Calculated properties

## BeIn2Se4 (beryllium indium selenide) in No. 121, at 300 K
r²SCAN+rVV10 results
median phonon mean free path for heat conduction: 100 nm
v_median of heat-carrying phonons: 2.0 km s⁻¹
median phonon scattering time for heat-carrying modes: 42 ps

## Sr2SnSe3F2 in No. 62, at 300 K
r2SCAN results
median phonon mean free path for heat conduction: 12 nm
v_median of heat-carrying phonons: 1.9 km s⁻¹
median phonon scattering time for heat-carrying modes: 6.6 ps

## Sr6ScGa(BO3)6 in R-3, at 300 K
r2SCAN results
median phonon mean free path for heat conduction: 27 nm
v_median of heat-carrying phonons: 3.3 km s⁻¹
median phonon scattering time for heat-carrying modes: 8.1 ps

## Ba2Lu2O5 in Ima2, at 300 K
r2SCAN results
median phonon mean free path for heat conduction: 46 nm
v_median of heat-carrying phonons: 2.3 km s⁻¹
median phonon scattering time for heat-carrying modes: 15 ps